First-principles data

PET-OMAD-S (machine-learned potential) run on monoclinic silver thallium gallium selenide (Ag3TlGa2Se6) (C2/m, no. 12) finished: atomic volume = 21 A^3/atom